optB88-vdW//r²SCAN+rVV10 predicts that the reaction C2H3O2* + NH3 → AcOH + NH2* at a full inhibitor layer of acetic acid (bound by AcOH + OH* → C2H3O2* + H2O; 3.4 per nm²) on amorphous SiO2 with 4.1 OH per nm² (1.45 nm² cell) (remark: r2SCAN+rVV10 missed its lab check on layers' densities and losses; one patch of a glass that a learned potential made; the slab has a lower form) has an energy of the adsorbed products relative to the separated reactants of -0.17 eV, a ΔE<sub>r</sub> for non-interacting reactants going to non-interacting products of 0.58 eV and an E<sub>des</sub> of the gaseous product of 0.76 eV.

rev-vdW-DF2 predicts that the surface dissociation step CH<sub>2</sub>CHCCH* + * → CH<sub>2</sub>CHCC* + H* on Al/Co-terminated CoAl(110) (remark: not checked against measurements) has an energy change of the surface reaction, each species adsorbed on its own of 0.01 eV.

rev-vdW-DF2 predicts that the reaction Ti(CH3CH(CH3)O)(CH3C(CH3)O)* → Ti(CH3CH(CH3)O)* + CH3C(CH3)O* on N/Ti-terminated TiN(100) (remark: this method puts whole depositions too far uphill) has an energy change of the surface reaction, each species adsorbed on its own of 2.06 eV.

optB88-vdW//r²SCAN+rVV10 gives the reaction O-H* + Ru(EtCp)2 → O-Ru(EtCp)* + EtCpH (Ru(EtCp)2 = bis(ethylcyclopentadienyl)ruthenium) at a full inhibitor layer of 3-hexyne (bound by hexyne + H* → C6H11*; 2.7 per nm²), less one molecule per cell, on amorphous TiO<sub>2</sub> film surface with an areal OH density of 4.1/nm² (supercell area of 1.46 nm²) (remark: not checked against measurements; one patch of a glass that a learned potential made; the separated products may be too high) a ΔE<sub>r</sub> for non-interacting reactants going to non-interacting products of 1.14 eV.

RPBE//rev-vdW-DF2 predicts that the elementary step SiCl<sub>3</sub>N(CH<sub>3</sub>)<sub>2</sub>* + * → SiCl<sub>2</sub>N(CH<sub>3</sub>)<sub>2</sub>* + Cl* on C54-TiSi<sub>2</sub>(111) with Si termination (remark: not checked against measurements) has an energy change of the surface reaction, each species adsorbed on its own of -0.46 eV.

rev-vdW-DF2 gives the surface dissociation step SiHF* + * → SiF* + H* on Si/Ti-terminated Ti<sub>5</sub>Si<sub>3</sub>(0001) (remark: not checked against measurements; the program warned about an electronic state) an energy change of the surface reaction, each species adsorbed on its own of -0.60 eV.

ωB97M-V//r²SCAN+rVV10 gives the reaction GaCl3(g) + H* → GaCl2* + HCl(g) (exchange with a surface group; the molecule's Cl atom bonds to the surface group's H atom, and the rest of the molecule stays on the surface) at a surface Al atom on H-terminated AlN(0001) (three out of four top-layer atoms carry H, 1.00 nm² simulation cell) (remark: not checked against measurements; other bonds change too) an energy change on going from the separated reactants to the separated products of -1.57 eV, a reaction energy to the adsorbed product state, referenced to the separated reactants, before desorption of -1.75 eV and a desorption energy of the gas-phase product of 0.18 eV.

rev-vdW-DF2 predicts that CH<sub>3</sub>CH(C)NCHCNCCH* → CH<sub>3</sub>CH(C)NCHCNC* + CH* on Ni(111) (remark: not checked against measurements) has an energy change of the surface reaction, each species adsorbed on its own of -0.23 eV.

rev-vdW-DF2 predicts that the decomposition of surface-bound Al(N(CH<sub>3</sub>)<sub>3</sub>) to an adsorbed aluminum atom and adsorbed N(CH<sub>3</sub>)<sub>3</sub> on the tungsten (110) surface (remark: this method puts whole depositions too far uphill) has an energy change of the surface reaction, each species adsorbed on its own of 0.31 eV.

rev-vdW-DF2 gives the surface step HCOOH* + Cl* → HCOO* + HCl* on the (0001) face of cobalt (remark: not checked against measurements) an energy change of the surface reaction, each species adsorbed on its own of 0.98 eV.

optB88-vdW//rev-vdW-DF2 predicts that the reaction SiH2F* → SiHF* + H* on Si-terminated Mo3Si(110) (remark: not checked against measurements) has an energy change of the surface reaction, each species adsorbed on its own of 0.23 eV.

RPBE//r²SCAN+rVV10 gives the reaction SiH2CH3* → SiH(CH3)* + H* (decomposition of an adsorbed fragment; the group's H moves to a surface Ge atom that is three or more bonds from its site, and its Si atom bonds to a surface Ge atom that is two bonds from its site) at the two atoms of one dimer (Ge-SiH2CH3 and Ge-H) on Si(001) 2×1 surface with the first layer replaced by Ge, without co-adsorbates (surface supercell of 2.36 nm²) (remark: not checked against measurements; a state with two lone dangling bonds may have a lower, spin-polarized form) a ΔE<sub>rxn</sub> of 0.51 eV.

RPBE//rev-vdW-DF2 predicts that the elementary step CNH* → CN* + H* on the Si-terminated (011) surface of PtSi (axes b < a < c) (remark: not checked against measurements) has an energy change of the surface reaction, each species adsorbed on its own of -1.17 eV.

r²SCAN+rVV10//rev-vdW-DF2 gives the surface step NH<sub>3</sub>* + I* → NH<sub>2</sub>* + HI* on the (111) face of rhodium (remark: not checked against measurements; the slab's lower magnetic state isn't used) an energy change of the surface reaction, each species adsorbed on its own of 2.32 eV.

optB88-vdW//rev-vdW-DF2 predicts that the step AlBr(ad) + H(ad) → HBr(ad) + Al(ad) on the Mo (111) facet (remark: this method puts whole depositions too far uphill) has an energy change of the surface reaction, each species adsorbed on its own of 2.01 eV.

optB88-vdW//rev-vdW-DF2 gives SiH<sub>3</sub>SiH* dissociation into SiH<sub>3</sub>* and SiH* on the Ni/Si-terminated NiSi(111) surface (remark: not checked against measurements) an energy change of the surface reaction, each species adsorbed on its own of -0.92 eV.

r²SCAN+rVV10//rev-vdW-DF2 gives Al(C<sub>2</sub>H<sub>5</sub>)<sub>3</sub>(a) → Al(C<sub>2</sub>H<sub>5</sub>)<sub>2</sub>(a) + C<sub>2</sub>H<sub>5</sub>(a), θ-CuAl<sub>2</sub>(001), Al termination (remark: this method puts whole depositions too far uphill) an energy change of the surface reaction, each species adsorbed on its own of -0.18 eV.

optB88-vdW//rev-vdW-DF2 predicts that the reaction CHNH2* → CNH2* + H* on Si-terminated TiSi(210) (axes b < c < a) (remark: not checked against measurements) has an energy change of the surface reaction, each species adsorbed on its own of 0.40 eV.

RPBE//r²SCAN+rVV10 gives the etch step (*N)3Si(NH2) + H2O(g) → (*N)2Si(NH2)(OH) + *NH (H2O breaking the Si-N back bond) on a-Si<sub>3</sub>N<sub>4</sub> with 4.3 NH<sub>2</sub>/nm² and 4.3 NH/nm² (Si site with initial Si-N bond lengths of 1.72, 1.75, 1.77 and 1.77 Å, cleavage of the 1.77 Å bond, 1.16 nm² surface cell) (remark: not checked against measurements; its edge-sharing tetrahedra may be unusually reactive; one patch of a glass that a learned potential made; one site of one small amorphous model; the surface is metastable, as it has a lower form) an E(product) − E(separated reactants) of 1.35 eV.

optB88-vdW//rev-vdW-DF2 predicts that Mo(NH<sub>3</sub>)Br<sub>4</sub>* → Mo(HBr)(NH<sub>2</sub>)Br<sub>3</sub>* on the Mo/N-terminated β-Mo<sub>2</sub>N(001) surface (remark: this method puts whole depositions too far uphill) has an energy change of the surface reaction, each species adsorbed on its own of 1.23 eV.

RPBE//rev-vdW-DF2 gives the formation of Mo(PF<sub>3</sub>)<sub>4</sub>* and PF<sub>3</sub>* from Mo(PF<sub>3</sub>)<sub>5</sub>* on (10-11)-oriented hexagonal MoSi<sub>2</sub> with a terminating Si layer (remark: this method puts whole depositions too far uphill) an energy change of the surface reaction, each species adsorbed on its own of -0.44 eV.

r²SCAN+rVV10 predicts that the reaction Hf(NMe2)4 → Hf(NMe2)3* + NMe2* (Hf(NMe2)4 = tetrakis(dimethylamido)hafnium) on amorphous WO<sub>3</sub> with 4.1 OH/nm² (model of the native oxide on W) (supercell area of 1.46 nm²) (remark: not checked against measurements; one patch of a glass that a learned potential made) has an energy of the adsorbed products relative to the separated reactants of -2.10 eV.

optB88-vdW//r²SCAN+rVV10 predicts that the reaction Ru(tmm)(CO)3 → Ru(tmm)(CO)2* + CO* (Ru(tmm)(CO)3 = tricarbonyl(trimethylenemethane)ruthenium) at a full inhibitor layer of ethanethiol (bound by EtSH → C2H5S* + ½ H2; 6.3 per nm²) on clean (0001) surface of ruthenium (supercell area of 1.57 nm²) (remark: not checked against measurements; a spectator ligand has slipped on or left its metal; the inhibitors move aside, over an unknown barrier) has an energy of the adsorbed products relative to the separated reactants of 2.36 eV.

optB88-vdW//rev-vdW-DF2 gives N<sub>2</sub>(a) → 2 N(a) over Ir(211) predosed with F to 11.0 atoms/nm² (A = 1.09 nm²) (remark: not checked against measurements; the layer rearranges into a higher form than its reference, and a lower one may exist) an energy change of the surface reaction, each species adsorbed on its own of 1.85 eV.